formula & space group & case & functional & remark & result \\
\hline
addition MoO₂I₂(g) + HI(g) → MoO(OH)I₃(g) & - & - & transition-state theory with Eckart tunneling on ωB97M-V//ωB97X-D3(BJ) & not checked against measurements; part of the path wasn't followed, so the barrier may be higher; may be far slower at low pressure & log₁₀[k_∞(100 °C)/(cm³ molec⁻¹ s⁻¹)] -22.7; log₁₀[k_∞(200 °C)/(cm³ molec⁻¹ s⁻¹)] -20.9; log₁₀[k_∞(300 °C)/(cm³ molec⁻¹ s⁻¹)] -19.7; log₁₀[k_∞(400 °C)/(cm³ molec⁻¹ s⁻¹)] -18.8 \\
the reaction COOH* → CO2* + H* on Si-terminated IrSi(011) (axes b < a < c) & - & - & r²SCAN+rVV10//rev-vdW-DF2 & the same calculation in rev-vdW-DF2 missed its lab check & activation energy from the adsorbed reactant 0.61 eV \\
gas-phase formation of Ti(CH₃)Cl₃ and Al(CH₃)₂Cl from TiCl₄ and Al(CH₃)₃ via ligand exchange & - & - & ωB97X-D3(BJ) & - & r(Ti–Cl) of the reacting bond in the first reactant 2.16 Å; Mayer bond order in reactant 1 of the Ti–Cl bond involved in the reaction 1.20; q_Hirshfeld(Ti) in the first reactant 0.42 e; bond distance d(Al–C) (reactant 2, reacting bond) 1.96 Å; Mayer bond index for the Al-C bond that reacts in the second reactant 1.05; Hirshfeld charge of the aluminum atom in the second reactant 0.59 e \\
single Mo adatom at a close-packed step of W(110) & - & - & transition-state theory on RPBE with r²SCAN+rVV10's prefactor & the same calculation in r2SCAN+rVV10 missed its lab check on barriers; the prefactor is assumed, and may be tenfold off & frequency per pathway of exchange descent at the step edge at 25 °C 1.5e-10 s⁻¹; frequency per pathway of exchange descent at the step edge at 100 °C 4.1e-06 s⁻¹; frequency per pathway of exchange descent at the step edge at 250 °C 0.48 s⁻¹; frequency per pathway of exchange descent at the step edge at 400 °C 310 s⁻¹ \\
Si & No. 227 & Si recoil, 144-atom simulation box at 0 K, one trajectory at recoil energy 20.6 eV, 4 bonded Si neighbours, knock-on along [-0.17 -0.23 1] at 39° to the direction towards one of them, Si atom 1.8 Å forward along the recoil axis and 1.5 Å off it & r²SCAN molecular dynamics & - & PKA kinetic energy at t = 3.81 fs 19.14 eV; PKA kinetic energy at t = 4.79 fs 18.31 eV; PKA kinetic energy at t = 7.89 fs 15.05 eV; PKA kinetic energy at t = 11.34 fs 12.15 eV; PKA kinetic energy at t = 16.41 fs 10.83 eV; PKA kinetic energy at t = 24.32 fs 10.23 eV \\
Ru (0001), bare & - & (ethylcyclopentadienyl)(pyrrolyl)ruthenium adsorbed on a full inhibitor layer of acetic acid (bound by AcOH → C2H3O2* + ½ H2; 7.6 per nm²), A = 1.57 nm² per cell & r²SCAN+rVV10 & - & shortest N–H distance between the molecule and an inhibitor (N in the molecule, H in the inhibitor) 2.45 Å; z(Ru, precursor) − z(top heavy atom, undisturbed layer) 3.9 Å; Bader net charge of the adsorbate 0.01 e \\
monoclinic HfO₂ & - & point defect Mn_Hf, spin state with total moment 3 μB for defect charge 0 and 4 μB for defect charge -1 & r2SCAN meta-GGA & the host also self-traps holes; such energies were too low in their lab check & vertical optical emission energy, defect to valence band, charge -1 before capture 0.66 eV; vertical optical transition energy for hole ionization at q = 0 3.00 eV \\
HfCl4 adsorbed on bare β-Si3N4(0001) & - & coverage 0.67 per nm², intact & rev-vdW-DF2//r²SCAN+rVV10 & not checked against measurements; partly dissociated, with a bond stretched by over 18%; the surface is metastable, as it has a lower form & adsorption energy (negative if bound) -5.25 eV \\